PBEsol+U predicts that the neutral V<sub>W</sub> defect in ReO3-type tungsten trioxide (32-atom cell) has a net μ<sub>spin</sub> per cell of 6 μ_B and a max. atomic spin moment m<sub>s</sub> of 0.852 μ_B.

RPBE predicts that a neutral F vacancy in CaFCl [P63/mmc] (24-atom cell) has a net μ<sub>spin</sub> per cell of 0.999 μ_B and a max. atomic spin moment m<sub>s</sub> of 0.079 μ_B.

revPBE gives the N<sub>O</sub> defect in RbCOF<sub>3</sub> (rubidium trifluoromethoxide) [#14] (1 in 4) a net μ<sub>spin</sub> per cell of 1 μ_B and a max. atomic spin moment m<sub>s</sub> of 0.849 μ_B.

rev-vdW-DF2 predicts that the C<sub>N</sub> defect (site 2 of 2) in BN (boron nitride) [#187] (1 in 18) has a net μ<sub>spin</sub> per cell of 0.999 μ_B and a max. atomic spin moment m<sub>s</sub> of 0.277 μ_B.

r2SCAN+rVV10 predicts that the C<sub>N</sub> defect (next to 1 Ge and 3 Zn) in ZnGeN<sub>2</sub> (zinc germanium nitride) [#156] (1 in 18) has a net μ<sub>spin</sub> per cell of 0.926 μ_B and a max. atomic spin moment m<sub>s</sub> of 0.215 μ_B.

r2SCAN+D3(BJ) gives a neutral O vacancy (site 2 of 2) in Sr2ZrTiO6 [I4/m] (40-atom cell) (remark: doubtful: the moment doesn't fit the electron count, so bands are partly filled on this k-mesh) a net μ<sub>spin</sub> per cell of 1.73 μ_B and a max. atomic spin moment m<sub>s</sub> of 0.146 μ_B.

DFT-LDA gives the neutral Se<sub>Bi</sub> defect in Bi<sub>2</sub>Te<sub>2</sub>Se [#166] (35-atom cell) (remark: doubtful) a net μ<sub>spin</sub> per cell of 0.000 μ_B and a max. atomic spin moment m<sub>s</sub> of 0.000 μ_B.

vdW-DF2 predicts that the Ti<sub>Sb</sub> defect (site 2 of 2) in GeBi<sub>2</sub>Sb<sub>2</sub>Te<sub>7</sub> [#156] (1 in 6) has a net μ<sub>spin</sub> per cell of 1 μ_B and a max. atomic spin moment m<sub>s</sub> of 0.970 μ_B.

vdW-DF predicts that the In<sub>Cd</sub> defect in cubic spinel cadmium chromite (1 in 4) (remark: doubtful: the moment doesn't fit the electron count, so bands are partly filled on this k-mesh) has a net μ<sub>spin</sub> per cell of 24.6 μ_B and a max. atomic spin moment m<sub>s</sub> of 2.905 μ_B.

GGA-PBE predicts that the neutral V<sub>P</sub> defect (next to 2 Ga and 2 In) in InGa<sub>3</sub>P<sub>2</sub>As<sub>2</sub> [#25] (under +1% of biaxial strain in the (001) plane ({001} on the underlying tetragonal axes), 32-atom cell) (remark: doubtful) has a net μ<sub>spin</sub> per cell of 0.444 μ_B and a max. atomic spin moment m<sub>s</sub> of 0.038 μ_B.

PBE+D3(BJ) gives the Sb<sub>Se</sub> defect (site 1 of 2) in Al<sub>2</sub>Se<sub>2</sub>ClBr [#25] (under -1.2% of biaxial strain in the (001) plane (on the ordered crystal's own axes), 12.5% Sb) (remark: doubtful: the moment doesn't fit the electron count, so bands are partly filled on this k-mesh) a net μ<sub>spin</sub> per cell of 0.556 μ_B and a max. atomic spin moment m<sub>s</sub> of 0.097 μ_B.

GGA-PBE predicts that the N<sub>O</sub> defect (site 4 of 4) in BaSrTi<sub>2</sub>O<sub>6</sub> (BST50) [#38] (16.7% N) has a net μ<sub>spin</sub> per cell of 1 μ_B and a max. atomic spin moment m<sub>s</sub> of 0.253 μ_B.

GGA-PBEsol gives the neutral F<sub>i</sub> defect in SnGeO<sub>4</sub> [#65] (24-atom cell) a net μ<sub>spin</sub> per cell of 1 μ_B and a max. atomic spin moment m<sub>s</sub> of 0.579 μ_B.

GGA-PBE gives a neutral Be-on-Sb antisite in LaBeSbO [P4/nmm] (32-atom cell) (remark: doubtful) a net μ<sub>spin</sub> per cell of 0.185 μ_B and a max. atomic spin moment m<sub>s</sub> of 0.031 μ_B.

PBE+D3(BJ) predicts that the Ga<sub>Si</sub> defect (site 3 of 3) in SiO<sub>2</sub> (silica) [#5] (1 in 8) has a net μ<sub>spin</sub> per cell of 1 μ_B and a max. atomic spin moment m<sub>s</sub> of 0.203 μ_B.

PBE+D3(BJ) predicts that the neutral V<sub>Rb</sub> defect in vacancy-ordered double perovskite rubidium hexachlorostannate (36-atom cell) (remark: doubtful) has a net μ<sub>spin</sub> per cell of 0.000 μ_B and a max. atomic spin moment m<sub>s</sub> of 0.000 μ_B.